r²SCAN run on α-quartz silica [P3₂21, trigonal], C-As pair (CO–AsSi), total magnetic moment 2 μB for q = +3 and 1 μB for q = +2, metastable configuration at q = +2 (remark: it has rearranged away from the named sites; one charge is never the lowest (negative U); the same atoms are lower as another defect; the spin is unsure; the pair isn't bound at some charges; an unsure charge correction; such values missed their lab check) finished: emission width at 0 K (electron capture at charge +3) = 0.61 eV
HISS run on wurtzite ZnO [P63mc], C on O's site, net spin 1 μB at charge +3 and 0 μB at charge +2, in a metastable form at charge +3 (remark: one charge is never the lowest (negative U); such values missed their lab check) finished: emission width at 0 K (electron capture at charge +3) = 0.37 eV
HISS run on α-aluminum oxide [R-3c, rhombohedral], Mo on the Al site (MoAl), total magnetic moment 1 μB for q = +2 and 2 μB for q = +1 (remark: such values missed their lab check) finished: emission width at 0 K (electron capture at charge +2) = 0.79 eV, emission width at 0 K (hole capture at charge +1) = 0.73 eV
HSE06 run on gallium phosphide (GaP), Ga antisite on the P site (GaP), total magnetic moment 3 μB for q = +1 and 2 μB for q = 0 (remark: the spin is unsure; such values missed their lab check) finished: emission width at 0 K (electron capture at charge +1) = 0.20 eV
r²SCAN run on beta-silicon nitride, H-Ti pair (Hᵢ–Ti_Si), total magnetic moment 1 μB for q = -2 and 0 μB for q = -3, metastable configuration at q = -2 (remark: the pair isn't bound at some charges; such values missed their lab check) finished: emission width at 0 K (hole capture at charge -3) = 0.66 eV
HSE06 run on 4H-SiC [P63mc], interstitial C next to interstitial C, net spin 0 μB at charge +2 and 1 μB at charge +1 (remark: such values missed their lab check) finished: emission width at 0 K (electron capture at charge +2) = 0.58 eV
HSE06 run on rhombohedral LAO, Ni on the Al site (NiAl), total magnetic moment 1 μB for q = 0 and 2 μB for q = -1 (remark: such values missed their lab check) finished: emission width at 0 K (electron capture at charge 0) = 0.60 eV
HISS run on A-lanthana, Sr on the La site (SrLa), total magnetic moment 1 μB for q = 0 and 0 μB for q = -1 (remark: the same atoms are lower as another defect; such values missed their lab check) finished: emission width at 0 K (electron capture at charge 0) = 0.47 eV